Compound; Space group; System; Functional; Remark; Result
Sn2GeSe6; R-3; -; vdW-DF2; -; lowest optical phonon at the zone centre (negative if imaginary) 48.59 cm⁻¹
Ba3Al2MoO9; P-3m1; -; PET-OMAD-S (machine-learned potential); -; lowest optical phonon at the zone centre (negative if imaginary) 105.0 cm⁻¹
MgScPdNi; F-43m; -; r2SCAN; -; "lowest optical phonon at the zone centre (negative if imaginary) 116.8 cm⁻¹; electron-phonon coupling constant λ 0.350; electrons' mean free path at 300 K 7.899 nm"
ordered Si0.5Ge0.1Sn0.4; R3m; at 1 GPa; PBEsol; -; lowest optical phonon at the zone centre (negative if imaginary) 36.96 cm⁻¹
B19 MoIr; Pmma; -; LDA; -; lowest optical phonon at the zone centre (negative if imaginary) 112.7 cm⁻¹
ordered In0.75Al0.25P0.75Sb0.25; R3m; -; PBEsol; -; lowest optical phonon at the zone centre (negative if imaginary) 31.61 cm⁻¹
SrCa2F6; P-31m; -; PBEsol; -; "lowest optical phonon at the zone centre (negative if imaginary) 71.72 cm⁻¹; mean electronic relative permittivity 2.121; long-wavelength refractive index (mean over directions) 1.456; birefringence (extraordinary less ordinary index) -0.040"
BeZn2S2Te; Imm2; -; PBEsol; -; "lowest optical phonon at the zone centre (negative if imaginary) 73.70 cm⁻¹; mean lattice thermal conductivity at 300 K 18.88 W/(m K); mean lattice thermal conductivity at 300 K with a single isotope of each element 20.14 W/(m K)"
Ba2MnZn2As2O2; I4/mmm; biaxial ε∥ = +1%, (001) plane; PET-OMat-S (machine-learned potential); -; lowest optical phonon at the zone centre (negative if imaginary) 49.76 cm⁻¹
BiInO2S; P4mm; on the lattice of BiGaO2S; PBEsol; -; "lowest optical phonon at the zone centre (negative if imaginary) 101.4 cm⁻¹; mean electronic relative permittivity 7.319; long-wavelength refractive index (mean over directions) 2.705; birefringence (extraordinary less ordinary index) -0.364"
ordered Ga0.625In0.375N; P3m1; -; PBEsol; -; lowest optical phonon at the zone centre (negative if imaginary) 42.21 cm⁻¹
ordered Ba0.5Sr1.5Zn; P4mm; uniaxial ε_[001] = +2%, ε⊥ = 0; r2SCAN; -; lowest optical phonon at the zone centre (negative if imaginary) 28.05 cm⁻¹
ordered Na0.8K0.2I; Immm; -; HSE06; -; lowest optical phonon at the zone centre (negative if imaginary) 28.49 cm⁻¹
Hf2Cr3Mn; R-3m; uniaxially strained by +1.2% along [11-20]; r2SCAN; -; lowest optical phonon at the zone centre (negative if imaginary) 159.4 cm⁻¹
A15 niobium-germanium; -; uniaxial ε_[001] = +3%, ε⊥ = 0; PBEsol; -; lowest optical phonon at the zone centre (negative if imaginary) -38.64 cm⁻¹
CaHP; Pnma; -; PET-MAD-S 1.6 (machine-learned potential); -; lowest optical phonon at the zone centre (negative if imaginary) 107.9 cm⁻¹
BeZn4S5; I-4m2; biaxial ε∥ = +1.2%, (001) plane; HSE06; -; lowest optical phonon at the zone centre (negative if imaginary) 73.36 cm⁻¹
HfAg5; P4/mmm; -; MACE-MPA-0 (machine-learned potential); -; lowest optical phonon at the zone centre (negative if imaginary) 53.29 cm⁻¹
TiZr2N; Immm; on the lattice of HfZr2N; PET-MAD-S 1.6 (machine-learned potential); -; lowest optical phonon at the zone centre (negative if imaginary) 148.2 cm⁻¹
PdSe2I6; P-1; at 4 GPa; HSE06+D3; -; lowest optical phonon at the zone centre (negative if imaginary) 23.94 cm⁻¹
BiSbAlS4Br; Cm; -; r2SCAN+D3(BJ); -; lowest optical phonon at the zone centre (negative if imaginary) 50.91 cm⁻¹
orthorhombic barium disilicide; Pnma; +1.6% (010) biaxial strain, out-of-plane dimension fixed; r2SCAN; -; lowest optical phonon at the zone centre (negative if imaginary) 51.87 cm⁻¹
CaAgSeBr; R-3m; -; SevenNet-0+D3(BJ) (machine-learned potential); -; lowest optical phonon at the zone centre (negative if imaginary) 37.42 cm⁻¹
VRu2Si; Fm-3m; at 5 GPa; SevenNet-0 (machine-learned potential); not the ground state; lowest optical phonon at the zone centre (negative if imaginary) 77.34 cm⁻¹